Simulation summary

## (10-14)-oriented BiO6Ti2Tl surface (R3m, rhombohedral)
r2SCAN results
surface formation energy: 0.65 J/m2

## Tl3Ni4InO14 (R-3m), (10-17) surface, no spin
r²SCAN+U results
remark: may be polar
surface formation energy: 1.37 J/m2

## Si (Ia-3), (321) surface
r2SCAN results
surface formation energy: 1.21 J/m2
expt.: Si (Fd-3m): surface energy = 1.23 J/m² ({111} implied)

## La3AlTe6 (Cmc21), (110) surface
r2SCAN results
surface formation energy: 0.38 J/m2

## (102)-oriented AgCuGeHgTe4 surface (I-4, tetragonal)
r²SCAN+rVV10 results
surface formation energy: 0.42 J/m2

## (011)-oriented BaBi2Mg2 surface (Pnma, orthorhombic)
r2SCAN results
surface formation energy: 0.51 J/m2

## (100)-oriented Sc3Te5Tl surface (C2/m, monoclinic)
r2SCAN results
remark: perhaps lowered by a distortion
surface formation energy: 0.34 J/m2

## (100)-oriented cubic potassium tantalate surface
r2SCAN results
surface formation energy: 0.91 J/m2

## carbon ditelluride (CTe2) (Cmce, orthorhombic), (010) slab
r²SCAN+rVV10 results
surface formation energy: 0.18 J/m2

## (001)-oriented Li2Ni5O8Ti surface (Immm, orthorhombic)
r2SCAN results
surface formation energy: 1.03 J/m2

## CdZnAs4 (Pc), (011) surface
r2SCAN results
surface formation energy: 0.51 J/m2

## (101)-oriented CaGeN2 surface (P4_12_12, tetragonal)
r2SCAN results
surface formation energy: 1.27 J/m2

## (10-2)-oriented BeO5TaY surface (C2/c, monoclinic)
r2SCAN results
surface formation energy: 0.85 J/m2

## imiterite (Ag2HgS2) (P2_1/c, monoclinic), (021) slab
r2SCAN results
surface formation energy: 0.31 J/m2

## trifluorosulfonium tetrafluoroborate ((SF3)(BF4)) (P3_1, trigonal), (11-20) slab
r²SCAN+rVV10 results
remark: perhaps lowered by a distortion
surface formation energy: 0.18 J/m2

## LiBaYMg2Ag2Sb4 (P21/m), (001) surface
r2SCAN results
remark: may be polar
surface formation energy: 0.43 J/m2